DFT results

We ran r²SCAN ΔSCF on an O atom (neighbours Ga at 1.89 Å (which has 5 O), Ga at 2.07 Å (5 O), In at 2.09 Å (5 O), In at 2.22 Å (6 O); 3.97 Å from the defect) at an O vacancy (charge +2; the missing O was bonded to 2 In and 1 Ga; nearest metals Ga at 2.1 Å, In at 2.4 Å, In at 2.7 Å, Ga at 3.0 Å and Ga at 3.4 Å) in amorphous ternary oxide containing indium and gallium in a mole ratio of 1 to 2 (remark: not checked against measurements; a learned potential made the glass; without the cell's charged background, about 0.2 eV higher per unit of positive charge) and found that its O 1s core-level shift (CLS) from the mean O binding energy in the pristine film is 0.31 eV.

When an O atom (bonded to H and C; donating an H bond to O) of intact adsorbed acetylacetone (enol) on Si-terminated bare CoSi₂(111) surface (outermost trilayer Si-Co-Si) (at a coverage of 0.91/nm²) is calculated with r²SCAN ΔSCF on r²SCAN+rVV10 geometries (remark: not checked against measurements), the core-level O 1s binding-energy shift (relative to O bonded to H and C in gaseous Hacac, after adding the adsorbate-free surface's work function) is -0.49 eV, the initial-state part of the O 1s shift (relative to O bonded to H and C in gaseous Hacac, after adding the adsorbate-free surface's work function) is 2.09 eV and the final-state (screening) part of the O 1s shift (relative to O bonded to H and C in gaseous Hacac, after adding the adsorbate-free surface's work function) is -2.58 eV.

We ran LAK ΔSCF on r²SCAN geometries on an O atom (neighbours Ga at 1.90 Å (which has 4 O), Ga at 1.96 Å (3 O), Ga at 1.99 Å (4 O); 2.03 Å from the defect) at an O vacancy (charge 0; the missing O was bonded to 2 Ga and 1 Zn; nearest metals Ga at 1.7 Å, Ga at 1.8 Å, Zn at 1.9 Å, Zn at 2.9 Å and Zn at 3.6 Å) in underdense amorphous InGaZnO₄ of density 5.24 g/cm³ (remark: not checked against measurements; a learned potential made the glass) and found that its O 1s core-level shift (CLS) from the mean O binding energy in the pristine film is 0.48 eV.

When an O atom (bonded to 3 Al at 1.76 to 1.87 Å; 1.9 Å from the defect's centre; 3.9 Å into the amorphous Al2O3 from the interface at the Ga face (0001) of GaN) at an O vacancy (charge 0; 2.7 Å into the amorphous Al2O3 from the interface at the Ga face (0001) of GaN) in a stack of Al2O3 on GaN(0001) is calculated with r²SCAN ΔSCF on HSE06 geometries (remark: atoms' shifts narrowly missed their lab check; one small model of the interface; the glass has partly ordered), the ΔE_B(O 1s) relative to the same atom in the defect-free system is 0.91 eV.

When the (Si_Hf–Si_Hf) defect complex in monoclinic HfZrO₄ in Pc (polar orthorhombic phase, Hf and Zr in alternate (001) planes, charge 0, atom: O with 1 Si at 1.71 Å and 2 Zr at 2.07 to 2.23 Å, 1.7 Å from the defect) is calculated with r²SCAN ΔSCF (remark: such values missed their lab check), the O 1s core-level shift relative to the same site in the perfect crystal is -0.36 eV, the O 1s core-level binding energy shift relative to the average over O sites in the perfect crystal is -0.13 eV, the O 1s initial-state CLS vs. the equivalent site in defect-free bulk is -0.59 eV and the screening contribution to the O 1s binding-energy shift with respect to the corresponding site in the pristine crystal is 0.23 eV.

When an O atom (of a hydroxyl; neighbours Ga at 1.99 Å (which has 4 O), Zn at 2.03 Å (4 O), Zn at 2.15 Å (4 O); H at 0.969 Å; 0.97 Å from the defect) at interstitial H (charge +1; as a hydroxyl; nearest metals Ga at 2.4 Å, Zn at 2.4 Å, Zn at 2.6 Å, Ga at 3.2 Å and Zn at 3.4 Å) in amorphous In-Ga-Zn oxide (In:Ga:Zn = 1:3:6) is calculated with r²SCAN ΔSCF (remark: a learned potential made the glass; without the cell's charged background, about 0.2 eV higher per unit of positive charge), the O 1s core-level shift (CLS) from the mean O binding energy in the pristine film is 2.03 eV.

We ran r²SCAN ΔSCF on an O atom (bonded to 3 Hf at 2.15 to 2.20 Å and 1 Ru at 2.17 Å; 2.2 Å into the amorphous HfO2 from the electrode's outer plane) in a stack of Ru(0001)/amorphous HfO₂/Ru(0001) stack (remark: atoms' shifts narrowly missed their lab check; one small model of the interface; the stack has a lower, rebuilt form; the shift's zero is unsure by a few tenths of an eV) and found that its O 1s XPS chemical shift referenced to the average binding energy of amorphous HfO₂ sites 3 to 5.5 Å from the metal is -0.04 eV.

When an O atom (bonded to 2 Si at 1.61 to 1.66 Å with an angle of 133°; 5.2 Å from the defect's centre; 1.6 Å into the amorphous SiO2 from the interface) at a regular Si-Si bond with added F (charge -1; 0.4 Å into the Si from the interface) in a stack of SiO2 on Si(001) (model 3) is calculated with PBEsol ΔSCF on HSE06 geometries (remark: atoms' shifts narrowly missed their lab check; one small model of the interface; the passivant doesn't stay bonded at the defect; the named bond stays whole, and another breaks), the ΔE_B(O 1s) relative to the same atom in the defect-free system is -0.54 eV, the initial-state O 1s binding energy shift relative to the same atom in the defect-free structure is -0.58 eV and the final-state contribution to the O 1s core-level shift relative to the same atom without the defect is 0.04 eV.